Task: estimate the r²SCAN result for P on C's site at the Si core of the basal 90° Shockley partial in SiC (P63mc) (4H polytype, Burgers vector 1/3⟨1-100⟩, line along ⟨11-20⟩, glide plane (0001), core structure: glide set, with the single-period reconstruction, one defect per 12.3 Å of line) (remark: this method missed its lab check in Si).
Answer: E_b to the dislocation (E_b > 0 attractive), E_F − E_VBM = 0.51 eV 1.66 eV and E_b to the dislocation (E_b > 0 attractive), E_F − E_VBM = 2.07 eV 1.66 eV

Task: estimate the r²SCAN result for substitutional Nb on the Si site at a perfect 60° dislocation in silicon (Si) (Fd-3m, No. 227) (Burgers vector 1/2⟨110⟩, line along ⟨110⟩, glide plane (111), core structure: glide set, with a 5/7 ring and its core atoms paired along the line, one defect per 15.4 Å of line) (remark: this method missed its lab check).
Answer: E_b to the dislocation (E_b > 0 attractive), E_F − E_VBM = 0.21 eV 1.88 eV and E_b to the dislocation (E_b > 0 attractive), E_F − E_VBM = 0.34 eV 1.75 eV

Task: estimate the HSE06 on r2SCAN geometries result for As on Ga's site at the As core of the Frank partial of vacancy type in GaAs (F-43m) (Burgers vector 1/3⟨111⟩, line along ⟨110⟩, fault plane (111), lowest core structure found, one defect per 16.0 Å of line) (remark: the same calculation in r2SCAN missed its lab check in Si; the clean core has a lower form, which was corrected for).
Answer: E_b to the dislocation (E_b > 0 attractive), E_F − E_VBM = 0.26 eV 0.76 eV and E_b to the dislocation (E_b > 0 attractive), E_F − E_VBM = 1.22 eV 1.67 eV